Formula & Symmetry & System & Functional & Density of states within about 0.4 eV of the Fermi energy [states/eV per atom] \\
\hline
orthorhombic Ir$_2$NiCoAl$_8$ & #21 & - & PBE & 0.476 \\
tetragonal Li$_3$Ti$_8$O$_{16}$ & #115 & uniaxial [001] strain of +3% & optB88-vdW & 0.291 \\